{"formula": "FePt3", "sg": "No. 123", "case": "Ir-for-Pt substitution (site 2 of 2), 1 in 24", "xc": "DFT-PBEsol", "substitution energy [eV]": 0.41}
{"formula": "Ta3Ir5", "sg": "No. 65", "case": "Ag-for-Ir substitution (site 1 of 3), 1 in 20", "xc": "DFT-PBEsol", "density of states within about 0.4 eV of the Fermi level [states/eV per atom]": 0.697}
{"formula": "TiPd2Au4", "sg": "No. 12", "xc": "PET-OMAD-S (machine-learned potential)", "volume [Å³/atom]": 15.9}
{"formula": "RuAgO4", "sg": "C2/c", "case": "neutral He interstitial, 24-atom cell, from the pure elements", "xc": "DFT-PBEsol", "formation energy [eV]": 0.89}
{"formula": "Ca3MnCo2Ru3P6", "sg": "F222", "xc": "PET-OMat-S (machine-learned potential)", "shear modulus (Hill average) [GPa]": 67.91, "Young's modulus (Hill average) [GPa]": 159.2, "highest zone-centre vibration of the computed cell [cm⁻¹]": 421.7, "energy of mixing from CaMnRuP2 and CaCoRuP2 in the I-4m2 structure [meV/atom]": -8.407, "Poisson's ratio (Hill average)": 0.172, "longitudinal speed of sound in a polycrystal [km/s]": 5.536}
{"formula": "Ta4V2C3", "sg": "No. 156", "case": "neutral vacant Ta site (site 2 of 4), 36-atom cell, from the pure elements", "xc": "r²SCAN+SOC", "formation energy [eV]": 5.00}
{"formula": "Co3Pt3Ni2", "sg": "No. 71", "case": "(0 1 0) face, 9.3 Å film", "xc": "DFT-PBEsol", "surface energy [J/m2]": 2.56}
{"formula": "Sr9In3O2", "sg": "No. 164", "case": "Ba-for-Sr substitution (12-fold site), 1 in 18", "xc": "rev-vdW-DF2", "remark": "doubtful: it includes the strain energy of another functional's geometry", "substitution energy [eV]": 0.12}